First-principles data

crystal  system  theory  remark  result
gas-phase oxidative addition of SiH4 to Ir(acac)(CO) to give IrH(SiH3)(acac)(CO)  acac: acetylacetonate  PW6B95-D3(BJ)//ωB97X-D3(BJ)  the same calculation in ωB97M-V missed its lab check on transition metals' reaction enthalpies  298 K reaction enthalpy -238.1 kJ/mol
gas-phase oxidative addition Ir(MeCp) + SiH4 → IrH(MeCp)(SiH3)  -  PBE0-D3(BJ)//ωB97X-D3(BJ)  the same calculation in ωB97M-V missed its lab check on transition metals' reaction enthalpies; strong spin-orbit coupling is left out  298 K reaction enthalpy -308.2 kJ/mol
gas-phase reaction CoH(PF3)4 → Co(PF3)4 + H  -  optB88-vdW//PBE0-D3(BJ)  not checked against measurements  ΔH_298K of reaction 297.6 kJ/mol
gas-phase reaction CH3CH(CH3)NCCHNC(CH3)CH3 → CH3C(CH3)NCHCNH + CH3CHCH2  -  r²SCAN+rVV10//PBE0-D3(BJ)  not checked against measurements  ΔH_298K of reaction 92.6 kJ/mol
the gas-phase reaction ScCp2Cl → ScCp2 + Cl  -  RPBE//PBE0-D3(BJ)  not checked against measurements  ΔH_298K of reaction 444.3 kJ/mol
gas-phase reaction Al(iPr-amd)(CH3)2 → Al(iPr-amd)(CH3) + CH3  iPr-amd: N,N'-diisopropylacetamidinate  r²SCAN-D4//PBE0-D3(BJ)  not checked against measurements  ΔH_298K of reaction 330.9 kJ/mol
the gas-phase oxidative addition IrH(CO)3 + HCl → IrH2Cl(CO)3  -  ωB97M-V//ωB97X-D3(BJ)  this method missed its lab check on transition metals' reaction enthalpies  298 K reaction enthalpy -93.2 kJ/mol; reaction Gibbs energy Δ_rG at 100 °C and 1 bar -37.6 kJ/mol; reaction Gibbs energy Δ_rG at 200 °C and 1 bar -22.1 kJ/mol; reaction Gibbs energy Δ_rG at 300 °C and 1 bar -6.6 kJ/mol; reaction Gibbs energy Δ_rG at 400 °C and 1 bar 8.8 kJ/mol
gas-phase reaction GaH2(iPr) → GaH3 + propene  -  r²SCAN-D4//PBE0-D3(BJ)  not checked against measurements  ΔH_298K for the reaction 95.4 kJ/mol
gas-phase abstraction Ir(MeCp)(chd) + OH → Ir(cyclo[C(CH2)CHCHCHCH])(chd) + H2O  chd: 1,3-cyclohexadiene  PW6B95-D3(BJ)//ωB97X-D3(BJ)  the same calculation in ωB97M-V missed its lab check on transition metals' reaction enthalpies  298 K reaction enthalpy -108.1 kJ/mol
the gas-phase reaction GaH2(SH) → GaH + H2S  -  PBE0-D3(BJ)  not checked against measurements  ΔH_298K for the reaction 163.0 kJ/mol; ΔS_rxn at 298 K and 1 bar 128 J/(mol K)
gas-phase reaction SiF3CH3 → SiF3CH2 + H  -  r²SCAN-D4//PBE0-D3(BJ)  not checked against measurements  ΔH_298K of reaction 413.5 kJ/mol
the gas-phase reaction CuEt → CuH + C2H4  -  ωB97M(2)//PBE0-D3(BJ)  not checked against measurements  ΔH_298K for the reaction 107.5 kJ/mol
gas-phase reaction InMe2(OiPr) + H2O → InMe(OH)(OiPr) + CH4  -  ωB97M-V//PBE0-D3(BJ)  not checked against measurements  ΔH_298K for the reaction -52.6 kJ/mol; Gibbs energy change on reaction at 298 K and 1 bar -47 kJ/mol; Gibbs energy change on reaction at 500 K and 1 bar -44 kJ/mol; Gibbs energy change on reaction at 700 K and 1 bar -41 kJ/mol
gas-phase oxygen atom transfer (OAT) reaction of PtCl2(CO) with N2O forming PtOCl2(CO) and N2  -  PW6B95-D3(BJ)//ωB97X-D3(BJ)  the same calculation in ωB97M-V missed its lab check on transition metals' reaction enthalpies; strong spin-orbit coupling is left out  298 K reaction enthalpy -21.7 kJ/mol
gas-phase reaction AlH3 + H2S → AlH2(SH) + H2  -  CCSD(T)//PBE0-D3(BJ)  not checked against measurements  ΔH_298K for the reaction -105.2 kJ/mol
gas-phase insertion Pt(MeCp)(CH3)3 + SiCl2 → Pt(SiCl2CH3)(MeCp)(CH3)2  -  PBE0-D3(BJ)//ωB97X-D3(BJ)  the same calculation in ωB97M-V missed its lab check on transition metals' reaction enthalpies  298 K reaction enthalpy -309.4 kJ/mol
gas-phase reaction CH3CHNH → CH3CN + H2  -  CCSD(T)//PBE0-D3(BJ)  not checked against measurements  ΔH_298K of reaction 33.4 kJ/mol
gas-phase reaction Zr(tBu)4 → ZrH(tBu)3 + Me2C=CH2  -  PBE0-D3(BJ)  not checked against measurements  ΔH_298K for the reaction 95.9 kJ/mol; ΔS_rxn at 298 K and 1 bar 184 J/(mol K)
gas-phase reaction Al(CH3)Br2 → Al(CH3)Br + Br  -  r²SCAN-D4//PBE0-D3(BJ)  not checked against measurements  ΔH_298K of reaction 417.4 kJ/mol
gas-phase reaction Si(CH3)3(N(C(CH3)(NCH(CH3)2))(CH(CH3)2)) → Si(CH3)3(N(C(CH3)(NH))(CH(CH3)2)) + CH3CHCH2  -  ωB97M(2)//PBE0-D3(BJ)  not checked against measurements; a species has a lower, rearranged form  ΔH_298K of reaction 77.4 kJ/mol
the gas-phase reaction Ge(Me-amd)2 + H2O → Ge(OH)(Me-amd) + HMe-amd  Me-amd: N,N'-dimethylacetamidinato  ωB97M(2)//PBE0-D3(BJ)  not checked against measurements  ΔH_298K for the reaction -14.2 kJ/mol
gas-phase reaction In(acac)3 + HF → InF(acac)2 + Hacac  acac: acetylacetonato  r²SCAN-D4//PBE0-D3(BJ)  not checked against measurements  ΔH_298K for the reaction 34.9 kJ/mol
gas-phase reaction HfCp2Me2 + NH3 → HfCpMe2(NH2) + CpH  -  ωB97M-V//PBE0-D3(BJ)  not checked against measurements  ΔH_298K for the reaction 91.2 kJ/mol; Gibbs energy change on reaction at 298 K and 1 bar 74 kJ/mol; Gibbs energy change on reaction at 500 K and 1 bar 62 kJ/mol; Gibbs energy change on reaction at 700 K and 1 bar 50 kJ/mol
gas-phase reaction Br2 → 2 Br  -  rev-vdW-DF2//PBE0-D3(BJ)  not checked against measurements  ΔH_298K of reaction 208.9 kJ/mol